{"compound": "(101̄0)-oriented Sr₂CaO₃ surface", "space_group": "P3̄m1", "system": "thickness t = 12.3 Å", "method": "DFT-PBEsol", "E_vac − E_VBM [eV]": 3.1}
{"compound": "NbGaF₆", "system": "(001) slab, thickness: approx. 13 Å, indexing: ordered cell", "method": "DFT-PBEsol", "E_vac − E_VBM [eV]": 7.3}
{"compound": "Cs2MgI4", "space_group": "I4/mmm", "system": "(100) surface, 8.7 Å film", "method": "TASK", "E_vac − E_VBM [eV]": 5.2}
{"compound": "SrTcO3", "space_group": "C2/m", "system": "(110) surface, 10.4 Å film", "method": "DFT (LDA)", "E_vac − E_VBM [eV]": 4.0}
{"compound": "(1 0 0)-oriented CuBiSF₂ surface", "space_group": "Cmcm", "system": "thickness t = 7.7 Å", "method": "DFT-r2SCAN", "E_vac − E_VBM [eV]": 5.7}
{"compound": "(0 1 0)-oriented BaSn₂Te₃ surface", "space_group": "P1̄", "system": "thickness t = 14.0 Å", "method": "SG4", "E_vac − E_VBM [eV]": 5.1}
{"compound": "(1 0 0)-oriented Ca₂Hf₃O₈ surface", "space_group": "C2/m", "system": "thickness t = 10.5 Å", "method": "DFT (LDA)", "E_vac − E_VBM [eV]": 4.5}
{"compound": "(1 0 0)-oriented Pb₂HfRuO₆ surface", "space_group": "I4/m", "system": "thickness t = 5.6 Å", "method": "DFT-HSE06", "remark": "doubtful: the run may have ended in a false, metastable or unconverged electronic or spin state", "E_vac − E_VBM [eV]": 5.6}
{"compound": "(101̄1)-oriented hexagonal La₂O₃ surface", "space_group": "P3̄m1", "system": "thickness t = 11.8 Å", "method": "DFT-PBEsol", "E_vac − E_VBM [eV]": 2.2}
{"compound": "(0 0 1)-oriented CaSe₂O₅ surface", "space_group": "C2/c", "system": "thickness t = 13.4 Å", "method": "HISS", "E_vac − E_VBM [eV]": 7.9}
{"compound": "CaMnCl₄", "space_group": "P2/m", "system": "nanosheet, 1 monolayer", "method": "BEEF-vdW", "E_vac − E_VBM [eV]": 6.9}
{"compound": "(1 1 0)-oriented SnGe₅ surface", "space_group": "Cmc2₁", "system": "hydrogen-terminated film, 12.3 Å thick", "method": "revTPSS", "E_vac − E_VBM [eV]": 4.4}
{"compound": "fergusonite LaNbO4", "space_group": "C2/c", "system": "(110) surface, 14.6 Å film", "method": "DFT-PBEsol", "E_vac − E_VBM [eV]": 5.0}
{"compound": "(112̄0)-oriented Pb₃CdS₂Se₂ surface", "space_group": "R3̄m", "system": "thickness t = 10.4 Å", "method": "optB86b-vdW", "E_vac − E_VBM [eV]": 4.9}
{"compound": "LiI", "space_group": "Fm-3m", "system": "(110) surface, 8.4 Å film", "method": "sX-LDA", "E_vac − E_VBM [eV]": 6.6, "experimental value": "LiI (Fm-3m): ionisation energy = 7.3 eV (photoemission threshold)"}
{"compound": "MgZnTe2", "space_group": "Pna21", "system": "(010) surface, 13.3 Å film", "method": "DFT-r2SCAN", "E_vac − E_VBM [eV]": 5.8}
{"compound": "Ga₃TeSeS", "system": "Al substituting for Ga (Al_Ga) (next to 1 Ga, 1 S and 2 Te) in a sheet, 5.56% Al doping", "method": "DFT-r2SCAN", "remark": "doubtful", "E_vac − E_VBM [eV]": 5.5}
{"compound": "(112̄0)-oriented ordered AlAs₀.₂₅Sb₀.₇₅ surface", "space_group": "P3m1", "system": "thickness t = 10.6 Å", "method": "DFT-r2SCAN", "E_vac − E_VBM [eV]": 5.2}
{"compound": "(0 1 0)-oriented YWN₃ surface", "space_group": "Ama2", "system": "thickness t = 21.7 Å", "method": "optPBE-vdW", "E_vac − E_VBM [eV]": 5.0}
{"compound": "(0 0 1)-oriented PbO₂ surface", "space_group": "Pnnm", "system": "thickness t = 8.5 Å", "method": "HSEsol+SOC", "E_vac − E_VBM [eV]": 7.8}
{"compound": "(1 0 0)-oriented AgIn₂AsSe₂ surface", "space_group": "I4̄m2", "system": "thickness t = 4.3 Å", "method": "GAM", "E_vac − E_VBM [eV]": 4.6}
{"compound": "(0 1 0)-oriented BaMo₂F₈ surface", "space_group": "Immm", "system": "thickness t = 4.2 Å", "method": "DFT-r2SCAN", "remark": "not the ground state", "E_vac − E_VBM [eV]": 5.4}
{"compound": "CdHgS2", "space_group": "I-42d", "system": "(110) surface, 6.2 Å film", "method": "DFT-r2SCAN", "remark": "doubtful: this method may have relaxed the cell to another structure than the given one", "E_vac − E_VBM [eV]": 6.0}
{"compound": "(0 0 1)-oriented tetragonal BaMoO₄ surface", "system": "thickness t = 6.3 Å", "method": "HISS", "E_vac − E_VBM [eV]": 8.6}
{"compound": "ReOF₂", "system": "Mn substituting for Re (Mn_Re) in a sheet, 1 out of 8", "method": "r²SCAN+rVV10", "remark": "doubtful", "E_vac − E_VBM [eV]": 7.2}
{"compound": "(0 1 0)-oriented CsRbPdSe₂ surface", "space_group": "Imm2", "system": "thickness t = 15.2 Å", "method": "DFT-PBEsol", "E_vac − E_VBM [eV]": 3.9}
{"compound": "FrLiMgTe2", "space_group": "I-4m2", "system": "(100) surface, 13.9 Å film", "method": "HISS", "E_vac − E_VBM [eV]": 5.4}
{"compound": "ZrSn2PtSe8", "space_group": "C2", "system": "sheet, 1 layer", "method": "DFT-r2SCAN", "E_vac − E_VBM [eV]": 6.1}
{"compound": "MgSnGe₂O₆", "space_group": "R3", "system": "nanosheet, 3 monolayers", "method": "HISS", "remark": "doubtful", "E_vac − E_VBM [eV]": 6.9}
{"compound": "(0 0 1)-oriented Pb₂SO₄F₂ surface", "space_group": "C2/c", "system": "thickness t = 8.2 Å", "method": "DFT (LDA)", "E_vac − E_VBM [eV]": 6.1}
{"compound": "(1 1 0)-oriented vacancy-ordered double perovskite Rb₂PdBr₆ surface", "space_group": "Fm3̄m", "system": "thickness t = 7.3 Å", "method": "DFT-HSE06", "E_vac − E_VBM [eV]": 7.2}
{"compound": "AgBS₂", "system": "(001) slab, ~9 Å thick, indexed on the ordered crystal's axes, outermost S replaced by O", "method": "TASK", "E_vac − E_VBM [eV]": 6.3}